First-principles data

Compound  Space group  System  Functional  Result  experimental value
monoclinic CoNi3Ge4  Pm, #6  biaxially strained by -1.2% in the (001) plane  PBEsol  unit-cell edge length a 5.252 Å; unit-cell parameter b 3.330 Å; lattice parameter c 5.887 Å; ρ_calc 8.477 g cm⁻³; mean nearest-neighbour distance 2.310 Å; minimum first-shell distance around Ge 2.296 Å  -
CsCl-type TmZn  -  -  LDA  unit-cell edge length a 3.442 Å; ρ_calc 9.543 g cm⁻³; mean nearest-neighbour distance 2.981 Å  a = 3.516 Å (CsCl type, 298 K)
cubic CuCd  Pm-3m, #221  -  r²SCAN  unit-cell edge length a 3.154 Å; ρ_calc 9.313 g cm⁻³; mean nearest-neighbour distance 2.731 Å; minimum first-shell distance around Cu 2.731 Å; largest Cu–ligand distance in the first coordination shell 2.731 Å  -
monoclinic Ta3SbO10  Pm, #6  -  PBEsol  unit-cell edge length a 5.292 Å; unit-cell parameter b 3.536 Å; lattice parameter c 12.41 Å; ρ_calc 5.894 g cm⁻³; mean nearest-neighbour distance 1.880 Å; lattice angle β of the conventional cell 90.23 °  -